Simulation summary

Formula & Symmetry & System & Theory & Result \\
\hline
Mn adatom on free-standing tetravacancy graphene (missing one C and its 3 nearest neighbours) & - & at the site where it adsorbs & r²SCAN+rVV10 & Bader charge of Mn 1.22 e; Hirshfeld moment of Mn 3.68 μB; net spin moment 3 μB; shortest Mn-C distance 1.89 Å \\
TaC & Fm-3m & diffusion of interstitial Mn & DFT-r2SCAN & Bader charge of Mn (at the transition state) 0.28 e; magnetic moment of Mn (at the transition state) 0.0 μB; relaxation volume (at the transition state) 17.4 Å³; shortest Mn-C distance (at the transition state) 1.83 Å; shortest Mn-Ta distance (at the transition state) 2.00 Å \\